{"formula": "Mg2 P1 Sb3 Si2", "sg": "C2", "xc": "DFT (r2SCAN)", "remark": "doubtful", "average ε∞": 10.49, "static refractive index n(0) averaged over directions": 3.239}
{"formula": "Au2 Cs1 K3 P2", "sg": "Pm", "xc": "r2SCAN+D3(BJ)-ATM", "remark": "doubtful", "average ε∞": 6.110, "static refractive index n(0) averaged over directions": 2.472}
{"formula": "RbLiCdO2", "sg": "P3m1", "xc": "DFT (r2SCAN)", "average ε∞": 3.732, "static refractive index n(0) averaged over directions": 1.932}
{"formula": "spinel CdIn2O4", "sg": "Fd-3m", "xc": "DFT (PBEsol)", "remark": "doubtful", "average ε∞": 5.063, "static refractive index n(0) averaged over directions": 2.250}
{"formula": "Cu1 K3 O2", "sg": "Ibam", "xc": "DFT (PBEsol)", "average ε∞": 3.554, "static refractive index n(0) averaged over directions": 1.885}
{"formula": "θ-Al2O3", "xc": "r2SCAN+D4", "average ε∞": 2.973, "static refractive index n(0) averaged over directions": 1.724, "measured": "Al2O3 (R-3c): electronic permittivity 3.1 (single crystal, 300 K); Al2O3 (sapphire, R-3c): refractive index 1.77 (visible)"}
{"formula": "Au1 Lu1 S3 Sr1", "sg": "Cmcm", "xc": "DFT (PBEsol)", "average ε∞": 7.576, "static refractive index n(0) averaged over directions": 2.752}
{"formula": "Cd1 Hg1 S4 Zn2", "sg": "Amm2", "xc": "DFT (PBEsol)", "remark": "doubtful", "average ε∞": 7.258, "isotropic average of the lattice thermal conductivity tensor at 300 K [W m-1 K-1]": 4.511, "average lattice thermal conductivity of the isotopically pure crystal at 300 K [W m-1 K-1]": 4.688, "static refractive index n(0) averaged over directions": 2.694}